AgNa2Cl3 (I4/mmm); TASK; hole effective mass mh* harmonically averaged over directions 0.820 mₑ
GaIn7P6As2 (Pm), neutral As vacancy (next to 2 Ga and 2 In), 32-atom host supercell, chemical potentials taken from the elemental phases; r2SCAN+D4; ΔEf 2.99 eV
SnCu6O8 (Fm-3m), neutral native O interstitial, simulation box of 30 atoms; DFT-r2SCAN; density of states within about 0.4 eV of the Fermi energy 0.528 states/eV per atom
Zn2Ni3Ba (P6/mmm), Ga substituting for Zn, 8.33% Ga-doped; DFT-r2SCAN; lattice parameter a 5.432 Å; c lattice constant 3.805 Å; doped-site bond distance d_avg, averaged over the 6 nearest neighbours 2.449 Å; ΔV_atom/V_atom 0.153 %
Ba2SiSe3S (P2_1); MACE-MPA-0 (machine-learned potential); transverse sound velocity vt of the polycrystalline aggregate 1.732 km/s; Debye temperature (elastic) 183.4 K
Ga4PtY (110) (Cmcm), 4.1-Å-thick slab; DFT-r2SCAN; surface formation energy 1.15 J m⁻²
AgCuAl3 (P-3m1), (11-20) surface, 8.4 Å film; BLYP (remark: doubtful: it includes the strain energy of another functional's geometry); surface formation energy 0.33 J m⁻²
RhNaSe2 (R-3m), Cr substituting for Rh, 1 out of 7; DFT-r2SCAN; lattice parameter a 3.770 Å; c lattice constant 19.83 Å; doped-site bond distance d_avg, averaged over the 6 nearest neighbours 2.558 Å; ΔV_atom/V_atom 0.252 %